First-principles data

According to r2SCAN+U, rhombohedral Ba$_3$NiO$_4$ (R$\bar{3}$) has a bulk modulus B$_0$ of 77 GPa.

According to r2SCAN, KBa3Sr4Ir4Ta4O24 (P-43m) has a shear modulus of elasticity of 92 GPa and a Young's modulus of 238 GPa.

At the r2SCAN+rVV10 level, Cd4Te3Se (Pmm2) shows a net magnetization of 0.0 μ_B/atom.

According to r2SCAN+rVV10, hexagonal Ba$_2$RuGe$_3$ (P$\bar{6}$2m) has a mass per unit volume of 6.30 g/cm^3, a decomposition energy ΔE$_d$ (compound minus competing phases) of 131 meV/atom, an E$_{coh}$ per atom of 4.38 eV per atom and a density of states at the Fermi level of 0.53 per eV per atom.